Calculated properties

With r2SCAN+rVV10, we obtain for BiScIrO₆ (space group P2) a density of 8.01 g/cm³, an energy above competing phases of 45 meV/atom, a cohesive energy of 5.28 eV/atom and a states at Fermi level of 0.27 per eV per atom.
Calculations on Nb₂Cr₄C₃ (space group P4/mmm) (ISPIN = 1) with r²SCAN yield a density of 7.25 g/cm³, a cohesive energy of 5.55 eV/atom and a states at Fermi level of 0.709 per eV per atom.
With r²SCAN, we obtain for Al₂RhO₅ (space group C2/c) a density of 5.20 g/cm³, an energy above competing phases of 70 meV/atom and a cohesive energy of 5.71 eV/atom.
Calculations on Zn₂HfO₄ (space group Cc) with r²SCAN yield a density of 7.54 g/cm³, an energy above competing phases of 55 meV/atom and a cohesive energy of 5.46 eV/atom.
With r²SCAN, we obtain for Mn2FeB2 (space group P4/mbm) a density of 6.97 g/cm³, an energy above competing phases of 34 meV/atom, a cohesive energy of 5.03 eV/atom and a states at Fermi level of 0.52 per eV per atom.
With r²SCAN, we obtain for LaAl₄Si₃ (space group R3̄m) a density of 3.36 g/cm³, a cohesive energy of 4.24 eV/atom and a states at Fermi level of 0.41 per eV per atom.
Calculations on Zr₃Bi₅ (space group P6/mmm) (ISPIN = 1) with r2SCAN+rVV10 yield a density of 7.69 g/cm³, a cohesive energy of 3.96 eV/atom and a states at Fermi level of 0.557 per eV per atom.
With r²SCAN, we obtain for Cu₂PtSi (space group P2₁/m) a density of 11.06 g/cm³, an energy above competing phases of 90 meV/atom, a cohesive energy of 4.79 eV/atom and a states at Fermi level of 0.35 per eV per atom.
Calculations on LaYGa₂O₆ (space group I4₁/a) with r²SCAN yield a density of 5.91 g/cm³, an energy above competing phases of 18 meV/atom and a cohesive energy of 6.06 eV/atom.
With r²SCAN, we obtain for MgWN2 (space group P21/m) a density of 9.82 g/cm³, an energy above competing phases of 240 meV/atom, a cohesive energy of 5.65 eV/atom and a states at Fermi level of 0.23 per eV per atom.
Calculations on Mn(SO₄)(OH) (space group C2/c) with r2SCAN+U yield a density of 3.16 g/cm³ and an energy above competing phases of -17 meV/atom.
With r²SCAN, we obtain for ZrMo₃B₂C₂ (space group Amm2) a density of 8.02 g/cm³, an energy above competing phases of 63 meV/atom, a cohesive energy of 6.77 eV/atom and a states at Fermi level of 0.32 per eV per atom.
Calculations on Mn₂Zn₃Sb₄ (space group P3̄m1) with r2SCAN+rVV10 yield a density of 6.78 g/cm³, an energy above competing phases of 182 meV/atom, a cohesive energy of 2.52 eV/atom and a states at Fermi level of 0.29 per eV per atom.
Calculations on NiTiTe2 (space group Pmna) with r2SCAN+rVV10 yield a density of 6.62 g/cm³, a cohesive energy of 4.38 eV/atom and a states at Fermi level of 0.235 per eV per atom.
Calculations on ScTiPt₂ (space group I4/mmm) with r²SCAN yield a density of 12.03 g/cm³, an energy above competing phases of 80 meV/atom, a cohesive energy of 6.11 eV/atom and a states at Fermi level of 0.68 per eV per atom.
Calculations on InAlSnO₅ (space group P6₃mc) with r2SCAN+rVV10 yield a density of 6.41 g/cm³, an energy above competing phases of 166 meV/atom and a cohesive energy of 5.23 eV/atom.